{"formula": "thermal ALD of TiN on N/Ti-terminated TiN(100) from Ti(N(CH3)2)2Cl2, then NH3", "case": "doses: 10 Pa for 2 s then 100 Pa for 10 s, with 5 s purges", "xc": "a mean-field microkinetic model on RPBE//rev-vdW-DF2 (worse than guessing on published processes)", "remark": "this model missed its lab check; the model lacks some of a nitride's states, so a lack of growth may be false; growth from the precursor alone may be false; the model has no sink for the precursor's carbon, so any that stays limits growth; no growth of TiN; that may be false, as this functional puts deposition too far uphill", "net N growth per cycle (100 °C) [atoms/nm²]": 0.00, "net Ti growth per cycle (100 °C) [atoms/nm²]": 0.00, "net N growth per cycle (200 °C) [atoms/nm²]": 0.00, "net Ti growth per cycle (200 °C) [atoms/nm²]": 0.00, "net N growth per cycle (300 °C) [atoms/nm²]": 0.00, "net Ti growth per cycle (300 °C) [atoms/nm²]": 0.00}